Calculated properties

LaMgGa (P-62m) by r²SCAN => density 5.04 g/cm^3, formation energy with respect to competing phases -45 meV/atom, E$_{coh}$ 3.38 eV/atom, total density of states (TDOS) at E$_{F}$ 0.15 per eV per atom
Br1 Cl1 Na2 (R$\bar{3}$m) by r²SCAN+rVV10 => density 2.84 g/cm^3, formation energy with respect to competing phases 6 meV/atom, E$_{coh}$ 3.23 eV/atom
C1 S3 Y4 (R$\bar{3}$m) by r²SCAN+rVV10 => density 4.84 g/cm^3, E$_{coh}$ 6.23 eV/atom, total density of states (TDOS) at E$_{F}$ 0.285 per eV per atom
Al3 As4 Ga1 (P$\bar{4}$3m) by r²SCAN => density 4.10 g/cm^3, formation energy with respect to competing phases 3 meV/atom, E$_{coh}$ 3.71 eV/atom
Ho3 N1 O1 Se2 (C2/m) by r²SCAN => density 7.98 g/cm^3, formation energy with respect to competing phases 2 meV/atom
Pd2 Te1 (Pnma) by r²SCAN => density 10.19 g/cm^3, formation energy with respect to competing phases 102 meV/atom, E$_{coh}$ 3.73 eV/atom, total density of states (TDOS) at E$_{F}$ 0.54 per eV per atom
niccolite (NiAs) by r²SCAN => density 7.88 g/cm^3, formation energy with respect to competing phases 7 meV/atom, E$_{coh}$ 4.04 eV/atom, total density of states (TDOS) at E$_{F}$ 0.46 per eV per atom; vs expt.: density 7.8 g/cm³ (niccolite)
Mg1 Pr2 Sb4 (P$\bar{4}$m2) by r²SCAN+rVV10 => density 6.32 g/cm^3, formation energy with respect to competing phases 23 meV/atom, total density of states (TDOS) at E$_{F}$ 0.25 per eV per atom
BeGeN2 (Pca21) by r²SCAN => density 4.90 g/cm^3, formation energy with respect to competing phases 107 meV/atom, E$_{coh}$ 4.97 eV/atom
Mo1 Pa2 (I4/mmm) by r²SCAN => density 14.58 g/cm^3, formation energy with respect to competing phases -5 meV/atom, E$_{coh}$ 6.06 eV/atom, total density of states (TDOS) at E$_{F}$ 1.29 per eV per atom
Cr8 O21 (P$\bar{1}$) by r²SCAN+U => density 3.08 g/cm^3, formation energy with respect to competing phases 38 meV/atom
Pd5 S1 Tl1 (P4/mmm) by r²SCAN => density 11.30 g/cm^3, formation energy with respect to competing phases 22 meV/atom, E$_{coh}$ 3.91 eV/atom, total density of states (TDOS) at E$_{F}$ 0.45 per eV per atom
As1 Na1 Zn1 (P4/nmm) by r²SCAN => density 4.50 g/cm^3, formation energy with respect to competing phases -96 meV/atom, E$_{coh}$ 2.35 eV/atom
Ce1 K2 O12 Te3 (R$\bar{3}$m) by r²SCAN => density 4.51 g/cm^3, formation energy with respect to competing phases 41 meV/atom, E$_{coh}$ 4.28 eV/atom
Cu1 K1 O1 (I4/mmm) by r²SCAN => density 3.36 g/cm^3, formation energy with respect to competing phases -60 meV/atom, E$_{coh}$ 3.62 eV/atom; vs expt.: Cu1 K1 O1 (KAgO type, I-4m2): density 3.27 g/cm³ (directly measured density)
Co7 Ni1 (Fm$\bar{3}$m) by r²SCAN => density 9.09 g/cm^3, formation energy with respect to competing phases 17 meV/atom, E$_{coh}$ 4.71 eV/atom, total density of states (TDOS) at E$_{F}$ 0.77 per eV per atom
Al1 F3 (C2/m) by r²SCAN => density 2.95 g/cm^3, formation energy with respect to competing phases 119 meV/atom, E$_{coh}$ 5.31 eV/atom; vs expt.: Al1 F3 (R-3c): density 3.07 g/cm³ (288 to 298 K), cohesive energy 2067.5 kJ/mol (298 K, enthalpy of atomisation at 298.15 K)
In1 O6 Y3 (R$\bar{3}$) by r²SCAN+rVV10 => density 5.52 g/cm^3, formation energy with respect to competing phases 9 meV/atom, E$_{coh}$ 6.69 eV/atom
Ir2 Rb1 Sb2 (I4/mmm) by r²SCAN+rVV10 => density 9.16 g/cm^3, formation energy with respect to competing phases 24 meV/atom, E$_{coh}$ 4.66 eV/atom, total density of states (TDOS) at E$_{F}$ 0.31 per eV per atom
Ga2 Sc1 (Cmmm) by r²SCAN => density 5.78 g/cm^3, formation energy with respect to competing phases 50 meV/atom, E$_{coh}$ 3.81 eV/atom, total density of states (TDOS) at E$_{F}$ 0.40 per eV per atom
CaPtSb (Pnma) by r²SCAN+rVV10 => density 8.97 g/cm^3, formation energy with respect to competing phases -80 meV/atom, E$_{coh}$ 4.79 eV/atom, total density of states (TDOS) at E$_{F}$ 0.42 per eV per atom
Mn2GaB2 (Cmmm) by r²SCAN => density 6.72 g/cm^3, formation energy with respect to competing phases 89 meV/atom, E$_{coh}$ 4.62 eV/atom, total density of states (TDOS) at E$_{F}$ 0.29 per eV per atom
Ni2 Si1 Y1 (Pnma) by r²SCAN => density 6.48 g/cm^3, formation energy with respect to competing phases -1 meV/atom, E$_{coh}$ 5.23 eV/atom, total density of states (TDOS) at E$_{F}$ 0.45 per eV per atom
Ge2 La4 Sb1 (I$\bar{4}$2d) by r²SCAN => density 6.35 g/cm^3, formation energy with respect to competing phases 8 meV/atom, E$_{coh}$ 4.81 eV/atom, total density of states (TDOS) at E$_{F}$ 0.84 per eV per atom
Au1 Ta2 (P4$_{2}$/mnm) by r²SCAN => density 17.67 g/cm^3, formation energy with respect to competing phases 75 meV/atom, E$_{coh}$ 6.46 eV/atom, total density of states (TDOS) at E$_{F}$ 0.79 per eV per atom
Ag4 Sn1 (P2$_{1}$/m) by r²SCAN+rVV10 => density 10.09 g/cm^3, formation energy with respect to competing phases 1 meV/atom, E$_{coh}$ 3.23 eV/atom, total density of states (TDOS) at E$_{F}$ 0.25 per eV per atom; vs expt.: Ag4 Sn1 (Mg type (hP2), P63/mmc): density 10 g/cm³
K1 O6 Sr1 Ta2 (P4/mmm) by r²SCAN+rVV10 => density 7.58 g/cm^3, formation energy with respect to competing phases 3 meV/atom, E$_{coh}$ 6.80 eV/atom, total density of states (TDOS) at E$_{F}$ 0.17 per eV per atom
B3 Ca4 Li1 N6 (Im$\bar{3}$m) by r²SCAN => density 2.65 g/cm^3, formation energy with respect to competing phases -41 meV/atom, E$_{coh}$ 5.43 eV/atom; vs expt.: density 2.626 g/cm³ (cubic, X-ray density)
1T-SiTe$_{2}$ by vdW-DF3-opt2 => density 5.74 g/cm^3, formation energy with respect to competing phases 68 meV/atom, total density of states (TDOS) at E$_{F}$ 0.56 per eV per atom; vs expt.: SiTe2 (phase not stated): density 4.39 g/cm³
Al17 N3 O21 (P1) by r²SCAN => density 3.70 g/cm^3, formation energy with respect to competing phases 52 meV/atom, E$_{coh}$ 6.31 eV/atom
CaMgBi (P4/nmm) by r²SCAN+rVV10 => density 5.33 g/cm^3, formation energy with respect to competing phases 167 meV/atom, E$_{coh}$ 2.77 eV/atom, total density of states (TDOS) at E$_{F}$ 0.46 per eV per atom
Al2 Ga1 In1 O6 (C2/c) by r²SCAN => density 4.79 g/cm^3, formation energy with respect to competing phases 104 meV/atom, E$_{coh}$ 5.48 eV/atom